DFT results

L10 PdZn (P4/mmm, no. 123) / r²SCAN (remark: without LO-TO splitting) / highest optical phonon frequency at Γ 205 cm-1
GeSb$_{2}$Te$_{4}$, sheet / PW91 (remark: doubtful) / CBM depth below vacuum 4.12 eV